Simulation summary

| compound | space group | method | volume per atom [Å³ per atom] |
|---|---|---|---|
| monoclinic TiAg2Cs2Te4 | P2 | PET-MAD-S 1.6 (machine-learned potential) | 36.0 |
| triclinic ReMnCr2Sc4C2Si4 | P1 | GGA-PBEsol | 14.1 |
| tetragonal GaInSc4Y2C2 | I4/mmm | optB88-vdW | 20.0 |
| Ba2Ag2Al2Ga3Sn | C2 | r²SCAN | 24.0 |
| monoclinic Bi5Sb3S12 | Pm | r²SCAN+D3(BJ) | 24.8 |
| Sc5Bi4Te | I4/m | r²SCAN | 26.9 |
| monoclinic Al5P2As3 | C2 | HSE | 21.9 |
| orthorhombic Cd2SSe | Pmmn | r²SCAN+D3(BJ)-ATM | 21.3 |
| hexagonal Co3Sc2Ge | P6_3/mmc | r²SCAN | 13.7 |
| Sb4TeSe3Br4 | P3m1 | r²SCAN+D3(BJ) | 30.9 |
| tetragonal W2AgScO8 | I-4m2 | HSE | 14.0 |
| monoclinic Zn6CuRuSr2 | C2/m | GGA-PBEsol | 20.1 |